Calculated properties

Compound & Symmetry & System & Theory & Remark & Volume per atom [A^3/atom] \\
\hline
Ga4In2As5Sb & P3m1 & - & DFT (PBEsol) & - & 25.4 \\
monoclinic Cu2GeS3 & Cc & +1% biaxial strain in the (010) plane & r2SCAN meta-GGA & - & 18.5 \\
hexagonal AgCu & P63/mmc, hexagonal & - & BLYP & - & 18.5 \\
rhombohedral Hf3Mg2 & R-3m, rhombohedral & - & DFT (PBEsol) & - & 20.9 \\
Ru2Cu2Zn3Cd & Fmmm & +1% biaxial strain in the (001) plane & SevenNet-0 (machine-learned potential) & - & 14.3 \\
monoclinic Sc2SnTe & C2/m, monoclinic & - & DFT (PBEsol) & doubtful: it relaxed to a cell whose proportions differ from the given one's by over 8% & 24.6 \\
orthorhombic Ag3Al5 & Pmm2, orthorhombic & - & DFT (PBEsol) & - & 16.2 \\
FeRu3Ga12 & Amm2 & +2.4% biaxial strain in the (001) plane & PET-MAD-S 1.6 (machine-learned potential) & - & 17.7 \\
monoclinic Cd2MgSTe2 & Cm, monoclinic & - & PET-OMAD-S (machine-learned potential) & - & 30.3 \\
Sn2SbAs5 & Fmm2 & - & HSE06 hybrid DFT & - & 24.0 \\
orthorhombic BaP2RhTi & F222, orthorhombic & - & HSE12 & - & 20.4 \\
tetragonal Au3CuTa4Zr4 & I4mm, tetragonal & - & r2SCAN+D3(BJ)-ATM & - & 18.6 \\